DFT results

Compound; Space group; System; Method; Remark; Metastable triple acceptor level (2−/3−) above E_v [eV]; Metastable triple acceptor level (2−/3−) below E_c [eV]
monoclinic HfO2; P21/c; Sr on Hf's site next to interstitial F; HSE06 hybrid DFT; Sr_Hf–F_i can rearrange into a lower defect; 1.88; 3.80